First-principles data

- orthorhombic Sc$_{2}$Pd$_{6}$Pt in Fmmm, No. 69: DFT-r2SCAN states at Fermi level with spin-orbit coupling 0.43 per eV per atom
- tetragonal YInAl$_{2}$ in P4/mmm, No. 123: DFT-r2SCAN states at the Fermi level per eV per atom of its element (Y 4d) 0.47, states at the Fermi level per eV per atom of its element (In 5s) 0.057, states at the Fermi level per eV per atom of its element (In 5p) 0.19, states at the Fermi level per eV per atom of its element (Al 3p) 0.21
- Rb6PbCl8 in R-3: r2SCAN+rVV10 band centre from the valence band top (filled shells, Cl 3p) -1.17 eV
- triclinic Sr$_{4}$PdIr$_{2}$O$_{9}$ in P1, No. 1: DFT-r2SCAN distance to the next valence band 0.01 eV
- tetragonal NiRhPt$_{2}$ in I4/mmm, No. 139: DFT-r2SCAN permittivity at 633 nm (ε1) -21, permittivity at 633 nm (ε2) 33
- monoclinic YZr$_{5}$N$_{6}$ in C2/m, No. 12: DFT-r2SCAN mean Bader charge (Y) 1.81 e, mean Bader charge (Zr) 2.01 e, mean Bader charge (N) -1.97 e
- La3Ni2Si3 in Cmcm: DFT-r2SCAN field gradient Vzz (Ni) 6.87 ×10²¹ V/m², field gradient's asymmetry (Ni) 0.03, quadrupole coupling size (Ni) 26.9 MHz, highest NQR line (Ni) 13.5 MHz
- orthorhombic La$_{8}$AgAl$_{2}$ in Immm, No. 71: DFT-r2SCAN unscreened plasma energy of free electrons 2.52 eV, least unscreened plasma energy over polarisations 2.30 eV, lowest plasmon 11.14 eV, plasmonic quality −ε1/ε2 at 633 nm 0.49, sunlight absorbed by an opaque piece 32 %, daylight through a 10 nm film 20 %
- tetragonal Sr$_{2}$SnO$_{4}$ (distrontium stannate) in P4$_{2}$/ncm, No. 138: DFT-r2SCAN electron density of states mass 0.40 m_e, effective density of conduction states at 300 K 6.5e+18 per cm³, distance to the next conduction band 0.54 eV, hole mass 5.1 m_e, hole density of states mass 5.5 m_e, effective density of valence states at 300 K 3.3e+20 per cm³
- orthorhombic LaAmS$_{3}$ in Pnma, No. 62: DFT-r2SCAN volume 24.1 Å³/atom
- triclinic C$_{5}$H$_{5}$ON$_{3}$ in P$\bar{1}$, No. 2: r2SCAN+rVV10 hole mass (at 3° from b) 0.99 m_e, hole mass (at 14° from [10−1]) 4.6 m_e
- PmPuO4 in R-3m: r2SCAN+U net moment without 4f moments 3 μB per formula unit, magnetisation without 4f moments 0.44 T